Al$_7$GaN$_8$ in Cm, Fe incorporated on the Ga sublattice, alloy with ordered site occupancies
functional: r²SCAN
Fe–N nearest-neighbour bond length for charge +2: 1.84 Å
off-center distance of the Fe dopant, charge state +2: 0.04 Å
Fe–N nearest-neighbour bond length for charge +1: 1.87 Å
off-center distance of the Fe dopant, charge state +1: 0.01 Å
Fe–N nearest-neighbour bond length for charge 0: 1.96 Å
off-center distance of the Fe dopant, charge state 0: 0.01 Å

Al$_3$YN$_4$ in Cm, Fe incorporated on the Al sublattice, ordered alloy, Wyckoff position 2a, coordinated by 4 N at an average distance of 1.96 Å
functional: DD-RSH-CAM
Fe–N nearest-neighbour bond length for charge +2: 1.94 Å
off-center distance of the Fe dopant, charge state +2: 0.16 Å
Fe–N nearest-neighbour bond length for charge 0: 1.98 Å
off-center distance of the Fe dopant, charge state 0: 0.02 Å
Fe–N nearest-neighbour bond length for charge -1: 2.09 Å
off-center distance of the Fe dopant, charge state -1: 0.03 Å

h-BN in P63/mmc, Fe on B's site
functional: HSE06
Fe–N nearest-neighbour bond length for charge -2: 1.93 Å
off-center distance of the Fe dopant, charge state -2: 1.44 Å

Al$_7$ScN$_8$ in Cm, Fe interstitial, alloy with ordered site occupancies
functional: r²SCAN
Fe–N nearest-neighbour bond length for charge +3: 1.92 Å
Fe–N nearest-neighbour bond length for charge +2: 1.99 Å
Fe–N nearest-neighbour bond length for charge +1: 2.03 Å
Fe–N nearest-neighbour bond length for charge 0: 1.87 Å
Fe–N nearest-neighbour bond length for charge -1: 1.89 Å

hexagonal indium(III) nitride, Fe incorporated on the In sublattice
functional: r²SCAN
Fe–N nearest-neighbour bond length for charge 0: 1.97 Å
off-center distance of the Fe dopant, charge state 0: 0.01 Å

β-silicon nitride, Fe interstitial
functional: r²SCAN
remark: this charge state isn't settled
Fe–N nearest-neighbour bond length for charge +2: 2.38 Å
Fe–N nearest-neighbour bond length for charge +1: 2.44 Å
Fe–N nearest-neighbour bond length for charge 0: 2.44 Å
Fe–N nearest-neighbour bond length for charge -3: 2.11 Å

InAl7N8 in Cm, interstitial Fe, an ordered alloy
functional: r²SCAN
Fe–N nearest-neighbour bond length for charge +3: 1.94 Å
Fe–N nearest-neighbour bond length for charge +2: 2.01 Å
Fe–N nearest-neighbour bond length for charge +1: 2.06 Å
Fe–N nearest-neighbour bond length for charge 0: 1.86 Å